crystal; space group; system; method; remark; result; observed
cubic STO; -; -; DFT (PBEsol); -; "lattice parameter a 3.893 Å; ρ_calc 5.164 g/cc; avg. NN distance rNN 2.108 Å; shortest center-to-vertex distance in the O coordination polyhedron 1.946 Å; longest O–neighbour distance in the first coordination sphere 1.946 Å"; a = 3.905 Å (cubic perovskite, bulk), density = 5.1 g/cm³ (synthetic, specific gravity)
Fe (iron); Fm-3m, cubic; -; DFT (PBE); doubtful; "density of states N(E) averaged over approximately EF ± 0.2 eV 1.732 states/eV per atom; Fermi velocity averaged over the Fermi surface 3.553 10⁵ m/s; Voigt–Reuss–Hill shear modulus 174.9 GPa; VRH-averaged elastic modulus E 435.1 GPa; elastic stiffness coefficient c11 423.8 GPa; elastic stiffness coefficient c12 213.1 GPa"; Fe (Im-3m): shear modulus = 81.6 GPa (293 K), Young's modulus = 211 GPa (electrolytic iron)
NbMn2Al; Fm-3m; -; LDA (VWN); -; net magnetic moment μ 0.50 Bohr magnetons per atom; -
ScMg3; P63/mmc, hexagonal; -; r2SCAN meta-GGA; -; computed energy gap 0.00 eV; -
MoW2S3Se3; -; isolated sheet, in-plane uniaxial ε = +3.6%, ⊥ shortest lattice translation, other dimensions kept constant; r2SCAN meta-GGA; doubtful; CBM depth below vacuum 4.13 eV; -
SnSi5C6; Cm, monoclinic; biaxially strained by -1% in the (001) plane; GFN1-xTB (tight binding); doubtful; effective mass of electrons 0.42 m_e; -
Mo5Ag2; Fmmm; -0.75% biaxial strain in the (001) plane; r2SCAN meta-GGA; -; "lattice parameter a 3.158 Å; b 4.297 Å; c 32.85 Å; ρ_calc 10.36 g/cc; avg. NN distance rNN 2.666 Å; shortest center-to-vertex distance in the Ag coordination polyhedron 2.666 Å"; -
TiNbAlC; P-3m1; -; WC; doubtful: the k-mesh, or the interpolation on it, may be too coarse; density of states N(E) averaged over approximately EF ± 0.2 eV 0.293 states/eV per atom; -
ordered BaZr0.5Ti0.5O3; P4/mmm, tetragonal; uniaxial strain ε = +2% along [110]; DFT-LDA; -; V/N 13.4 Å3/atom; -
Ti3ZrHf2N6; Cm, monoclinic; biaxially strained by -1% in the (001) plane; DFT (PBEsol); -; "density of states N(E) averaged over approximately EF ± 0.4 eV 0.360 states/eV per atom; E_strain 3.771 meV/atom; mean in-plane stress σ∥ (positive = tensile) -5.506 GPa"; -
InAu4Y; F-43m, cubic; -; RPBE; -; formation energy -0.43 eV per atom; -
Y2HfTiO7; Cm; at 2.5 GPa; DFT (PBE); -; effective mass of electrons 2.48 m_e; -
AlCuC2O6; R-3, rhombohedral; -; r2SCAN meta-GGA; -; "elastic stiffness coefficient c33 123.9 GPa; elastic stiffness coefficient c44 5.45 GPa"; -
Al5InP2As4; Pmm2, orthorhombic; -; DFT (PBEsol); -; effective mass of electrons 0.30 m_e; -
Li2Mg; Fd-3m, cubic; biaxially strained by +1% in the (001) plane; DFT-LDA; -; "density of states N(E) averaged over approximately EF ± 0.2 eV 0.525 states/eV per atom; E_strain 0.666 meV/atom; mean in-plane stress σ∥ (positive = tensile) 0.536 GPa"; -
InSbTe3; -; isolated sheet, uniaxial Δa/a0 = -1%, with a the shortest lattice vector; DFT (PBE); doubtful: the cells may differ in a second way, such as a distortion that only some of them made, so their differences needn't come from the stated change; ionization energy 4.98 eV; -